{"formula": "In3BP4", "sg": "P-43m", "xc": "HSE06@PBE", "calculated band gap E_g [eV]": 1.1}
{"formula": "Ti3VSi4", "sg": "Pmmm", "xc": "WC", "average DOS within approximately ±0.2 eV of the Fermi level [states/eV per atom]": 0.621}
{"formula": "ZrAsBr", "case": "2D sheet, +4% in-plane biaxial strain", "xc": "DFT-HSE06", "remark": "doubtful", "conduction band minimum below the vacuum level [eV]": 4.3}
{"formula": "GaVC2", "sg": "R3m", "xc": "DFT-PBEsol", "hole eff. mass (directional harmonic avg.) [mₑ]": 0.881}